amorphous oxide with a metal composition of In:Ga:Zn = 1:2:1, O atom (bonded to 3 Ga; 2.30 Å from the defect) at interstitial H (charge -1; as a hydroxyl; nearest metals Ga at 2.4 Å, In at 2.5 Å, Ga at 3.0 Å, In at 3.3 Å and Ga at 3.3 Å)
functional: DFT-r2SCAN
remark: such values missed their lab check; a learned potential made the glass; metals trap two of the electrons, and in HSE06 such forms are almost never as stable as charge +1; includes a lasting rearrangement of the glass
C_Q (e²qQ/h) of ¹⁷O: 6.08 MHz
electric field gradient asymmetry parameter: 0.42

low-density non-crystalline InGaZnO₄ (mass density 5.24 g/cm³), O atom (bonded to 1 In and 2 Zn; to 2 In and 2 Zn without the defect; 3.08 Å from the defect) at an O vacancy (charge +2; the missing O was bonded to 3 In and 1 Zn; nearest metals In at 2.4 Å, In at 2.6 Å, Zn at 2.8 Å, In at 3.2 Å and Zn at 3.3 Å)
functional: HSE06 on r²SCAN geometries
remark: such values missed their lab check; a learned potential made the glass; includes a lasting rearrangement of the glass
C_Q (e²qQ/h) of ¹⁷O: 5.05 MHz

amorphous oxide with a metal composition of In:Ga:Zn = 1:4:1, O atom (neighbours Ga at 1.81 Å (which has 4 O), Ga at 1.84 Å (4 O), Ga at 2.01 Å (5 O); 2.26 Å from the defect) at an O vacancy holding one H (charge +1; as H on metal; the missing O was bonded to 3 Ga; nearest metals Ga at 1.8 Å, Ga at 2.0 Å, Ga at 2.1 Å, Ga at 2.8 Å and Ga at 3.4 Å)
functional: HSE06 on r²SCAN geometries
remark: such values missed their lab check; a learned potential made the glass
C_Q (e²qQ/h) of ¹⁷O: 6.32 MHz
electric field gradient asymmetry parameter: 0.50

amorphous oxide with a metal composition of In:Ga:Zn = 3:1:1, O atom (bonded to 3 In and 1 Zn; 3.82 Å from the defect) at an O vacancy (charge +2; the missing O was bonded to 3 In; nearest metals In at 2.2 Å, In at 2.2 Å, In at 2.7 Å, In at 3.4 Å and In at 3.6 Å)
functional: HSE06 on r²SCAN geometries
remark: such values missed their lab check; a learned potential made the glass; includes a lasting rearrangement of the glass
C_Q (e²qQ/h) of ¹⁷O: 1.61 MHz

amorphous In-Ga-Zn oxide (In:Ga:Zn = 2:3:1), O atom (bonded to 2 In and 1 Ga; 2.24 Å from the defect) at an O vacancy holding two H (charge 0; as two H on metals; the missing O was bonded to 2 In, 1 Ga and 1 Zn; nearest metals In at 1.8 Å, Ga at 2.1 Å, Zn at 2.4 Å, In at 2.4 Å and In at 3.4 Å)
functional: LAK on r²SCAN geometries
remark: such values missed their lab check; a learned potential made the glass
C_Q (e²qQ/h) of ¹⁷O: 4.67 MHz

amorphous oxide with a metal composition of In:Ga:Zn = 4:2:3, O atom (bonded to 3 In and 1 Zn at 2.06 to 2.20 Å), pristine, quenched model 5
functional: HSE06 on r²SCAN geometries
remark: such values missed their lab check; a learned potential made the glass
C_Q (e²qQ/h) of ¹⁷O: -1.17 MHz

amorphous In-Ga oxide (In:Ga = 1:2), O atom (bonded to 1 In and 2 Ga; 2.62 Å from the defect) at an O vacancy (charge 0; the missing O was bonded to 1 In and 2 Ga; nearest metals Ga at 1.6 Å, Ga at 1.7 Å, In at 2.2 Å, In at 3.3 Å and Ga at 3.5 Å)
functional: DFT-r2SCAN
remark: such values missed their lab check; a learned potential made the glass
C_Q (e²qQ/h) of ¹⁷O: 6.11 MHz
electric field gradient asymmetry parameter: 0.29

amorphous oxide with a metal composition of In:Ga:Zn = 2:2:1, O atom (bonded to 1 In, 1 Ga and 2 Zn at 1.96 to 2.11 Å), pristine, quenched model 7
functional: DFT-r2SCAN
remark: such values missed their lab check; a learned potential made the glass
C_Q (e²qQ/h) of ¹⁷O: -1.58 MHz
electric field gradient asymmetry parameter: 0.82

In₂O₃ in the amorphous state, O atom (bonded to 4 In; 3.08 Å from the defect) at an O vacancy (charge +2; the missing O was bonded to 3 In; nearest metals In at 2.1 Å, In at 2.1 Å, In at 2.3 Å, In at 3.5 Å and In at 3.6 Å)
functional: LAK on r²SCAN geometries
remark: such values missed their lab check; a learned potential made the glass; includes a lasting rearrangement of the glass
C_Q (e²qQ/h) of ¹⁷O: 2.26 MHz

amorphous In-Ga-Zn oxide (In:Ga:Zn = 3:1:2), O atom (bonded to 4 In at 2.05 to 2.56 Å), defect-free, quenched sample 3
functional: DFT-r2SCAN
remark: such values missed their lab check; a learned potential made the glass
C_Q (e²qQ/h) of ¹⁷O: -2.74 MHz
electric field gradient asymmetry parameter: 0.74

amorphous In-Ga-Zn oxide (In:Ga:Zn = 1:3:6), O atom (bonded to 1 Ga and 2 Zn at 1.83 to 1.92 Å), defect-free, quenched sample 4
functional: DFT-r2SCAN
remark: such values missed their lab check; a learned potential made the glass
C_Q (e²qQ/h) of ¹⁷O: -4.46 MHz
electric field gradient asymmetry parameter: 0.55

amorphous oxide with a metal composition of In:Ga:Zn = 10:1:1, O atom (bonded to 2 In and 1 Ga; 2.84 Å from the defect) at interstitial H (charge -1; as H on metal; nearest metals In at 1.8 Å, In at 2.1 Å, Ga at 2.9 Å, In at 3.6 Å and In at 3.7 Å)
functional: LAK on r²SCAN geometries
remark: such values missed their lab check; a learned potential made the glass; usually not the lowest form at this charge
C_Q (e²qQ/h) of ¹⁷O: 4.84 MHz

amorphous oxide with a metal composition of In:Ga:Zn = 2:1:1, O atom (bonded to 2 In and 2 Ga; to 1 In and 2 Ga without the defect; 2.87 Å from the defect) at an O vacancy (charge +2; the missing O was bonded to 2 In and 1 Ga; nearest metals In at 2.3 Å, Ga at 2.4 Å, In at 2.4 Å, In at 2.7 Å and Ga at 3.5 Å)
functional: LAK on r²SCAN geometries
remark: such values missed their lab check; a learned potential made the glass; includes a lasting rearrangement of the glass
C_Q (e²qQ/h) of ¹⁷O: -2.26 MHz

amorphous indium gallium oxide with an atomic In:Ga ratio of 3:1, O atom (bonded to 2 In and 1 Ga; to 3 In and 1 Ga without the defect; 2.86 Å from the defect) at interstitial H (charge -1; as H on metal; nearest metals In at 1.8 Å, In at 1.9 Å, Ga at 2.8 Å, Ga at 3.2 Å and In at 3.5 Å)
functional: DFT-r2SCAN
remark: such values missed their lab check; a learned potential made the glass; usually not the lowest form at this charge
C_Q (e²qQ/h) of ¹⁷O: 3.94 MHz
electric field gradient asymmetry parameter: 0.27

amorphous gallium zinc oxide with an atomic Ga:Zn ratio of 2:1, O atom (bonded to 2 Ga and 1 Zn; 3.11 Å from the defect) at an O vacancy holding one H (charge -1; as H on metal; the missing O was bonded to 3 Ga; nearest metals Ga at 1.9 Å, Ga at 1.9 Å, Ga at 2.3 Å, Zn at 3.2 Å and Ga at 3.3 Å)
functional: DFT-r2SCAN
remark: such values missed their lab check; a learned potential made the glass; metals trap two of the electrons, and in HSE06 such forms are almost never as stable as charge +1
C_Q (e²qQ/h) of ¹⁷O: 4.77 MHz
electric field gradient asymmetry parameter: 0.10

amorphous indium zinc oxide with an atomic In:Zn ratio of 1:3, O atom (bonded to 4 Zn; 3.17 Å from the defect) at interstitial H (charge -1; as a hydroxyl; nearest metals In at 2.3 Å, Zn at 2.4 Å, Zn at 2.6 Å, In at 2.7 Å and Zn at 2.7 Å)
functional: HSE06 on r²SCAN geometries
remark: such values missed their lab check; a learned potential made the glass; it may ionize in a larger cell; metals trap two of the electrons, and in HSE06 such forms are almost never as stable as charge +1
C_Q (e²qQ/h) of ¹⁷O: -1.42 MHz